Simulation summary

With r2SCAN+rVV10, we obtain for polar orthorhombic (Pca21) Hf₀.₅Zr₀.₅O₂ with Ba on 3.12% of the cation sites and compensating vacancies on 1.56% of the O sites ((111) film at -3% biaxial strain, one quasi-random Zr16Hf15BaO63 cell, uniform polarization reversal with oxygen crossing the cation planes, through Pbcm) a volume per cation site (at the transition state) of 32.23 Å³ and a calculated band gap (at the transition state) of 4.12 eV. With r2SCAN+rVV10, we obtain for antipolar orthorhombic (Pbca) Hf0.5Zr0.5O2 (clamped to the polar phase's (101) plane at +2% biaxial strain, in its own lowest orientation, one quasi-random Hf16Zr16O64 cell) a volume per cation site of 34.15 Å³ and a mean in-plane stress (positive if tensile) of 8.5 GPa. Calculations on polar orthorhombic (Pca21) HfO2 with Ba on 6.25% of the cation sites and W on 6.25% of the cation sites (stress-free, one quasi-random Hf28Ba2W2O64 cell) with r2SCAN+rVV10 yield a volume per cation site of 34.09 Å³ and a mean polar displacement of the anions from their fluorite sites of 0.274 Å. Calculations on polar orthorhombic (Pca21) ZrO₂ with Ge on 3.12% of the cation sites and Ce on 3.12% of the cation sites (stress-free, one quasi-random Zr30GeCeO64 cell, lowest unconstrained path found for polarization reversal in 32 formula units) with r2SCAN+rVV10 yield a volume per cation site (at the transition state) of 34.23 Å³ and a calculated band gap (at the transition state) of 2.55 eV. Calculations on antipolar orthorhombic (Pbca) Hf0.5Zr0.5O2 with Ga on 12.5% of the cation sites and compensating vacancies on 3.12% of the O sites (clamped to the polar phase's (001) plane at 0% biaxial strain, in its own lowest orientation, one quasi-random Hf14Zr14Ga4O62 cell) with r2SCAN+rVV10 yield a volume per cation site of 33.07 Å³ and a mean in-plane stress (positive if tensile) of 3.1 GPa. With r2SCAN+rVV10, we obtain for tetragonal (P42/nmc) Hf0.5Zr0.5O2 with La on 3.12% of the cation sites and P on 3.12% of the cation sites (stress-free, one quasi-random Hf15Zr15LaPO64 cell) a volume per cation site of 33.65 Å³. Calculations on Ca-Zr co-doped wurtzite GaN with 8.33% Ca and 8.33% Zr on the cation sites ((0001) film at -2% biaxial strain, one quasi-random Ga40Ca4Zr4N48 cell, lowest unconstrained path found for polarization reversal in 48 formula units) with r2SCAN+rVV10 yield a volume per cation site (at the transition state) of 23.92 Å³, a c/a ratio (at the transition state) of 1.685 and a calculated band gap (at the transition state) of 2.04 eV. Calculations on zinc-blende-type Al₀.₆₇Sc₀.₃₃N alloyed with Mg and Si at cation fractions of 2.08% and 2.08%, respectively (stress-free, one quasi-random Al30Sc16SiMgN48 cell) with r2SCAN+rVV10 yield a volume per cation site of 23.28 Å³. With r2SCAN+rVV10, we obtain for Y,Nb co-doped antipolar orthorhombic Pbca HfO₂ with 6.25% Y and 6.25% Nb on the cation sites (clamped to the polar phase's (001) plane at 0% biaxial strain, in its own lowest orientation, one quasi-random Hf28Y2Nb2O64 cell) a volume per cation site of 33.00 Å³ and a mean in-plane stress (positive if tensile) of -0.6 GPa. With r2SCAN+rVV10, we obtain for polar orthorhombic (Pca21) Hf0.5Zr0.5O2 with Zn on 3.12% of the cation sites and compensating vacancies on 1.56% of the O sites ((111) film at +2% biaxial strain, one quasi-random Zr16Hf15ZnO63 cell, lowest unconstrained path found for polarization reversal in 32 formula units) a volume per cation site (at the transition state) of 33.95 Å³ and a calculated band gap (at the transition state) of 4.37 eV. Calculations on zinc blende AlN with C on 4.17% of the anion sites and O on 4.17% of the anion sites (stress-free, Al48C2N44O2 cell) with r2SCAN+rVV10 yield a volume per cation site of 20.92 Å³. Calculations on La,Ta co-doped antipolar orthorhombic Pbca Hf₀.₅Zr₀.₅O₂ with 6.25% La and 6.25% Ta on the cation sites (clamped to the polar phase's (001) plane at +2% biaxial strain, in its own lowest orientation, one quasi-random Hf14Zr14La2Ta2O64 cell) with r2SCAN+rVV10 yield a volume per cation site of 34.59 Å³ and a mean in-plane stress (positive if tensile) of 7.6 GPa. Calculations on polar orthorhombic (Pca21) Hf0.5Zr0.5O2 with Ti on 12.5% of the cation sites ((001) film at -2% biaxial strain, one quasi-random Hf14Zr14Ti4O64 cell, uniform polarization reversal with the polar and spacer layers swapping roles) with r2SCAN+rVV10 yield a volume per cation site (at the transition state) of 32.03 Å³ and a calculated band gap (at the transition state) of 3.41 eV. With r2SCAN+rVV10, we obtain for held-flat layered hexagonal Al₀.₇₅Sc₀.₂₅N with 6.25% O substituting on the anion sublattice and 2.08% charge-compensating vacancies on the cation sublattice (clamped to the wurtzite phase's (0001) plane at +2% biaxial strain, one quasi-random Al35Sc12N45O3 cell) a volume per cation site of 20.43 Å³, a c/a ratio of 1.330 and a mean in-plane stress (positive if tensile) of -15.1 GPa. With r2SCAN+rVV10, we obtain for polar orthorhombic (Pca21) Hf0.5Zr0.5O2 with S on 1.56% of the anion sites (stress-free, one quasi-random Hf16Zr16O63S cell, uniform polarization reversal with oxygen crossing the cation planes, through Pbcm) a volume per cation site (at the transition state) of 33.03 Å³ and a calculated band gap (at the transition state) of 3.85 eV. Calculations on the antipolar Pbca phase of ZrO₂ with La substituted on 6.25% of the cation sites and 1.56% of the O sites vacant for charge compensation (clamped to the polar phase's (111) plane at -3% biaxial strain, in its own lowest orientation, one quasi-random Zr30La2O63 cell) with r2SCAN+rVV10 yield a volume per cation site of 33.15 Å³ and a mean in-plane stress (positive if tensile) of -12.3 GPa.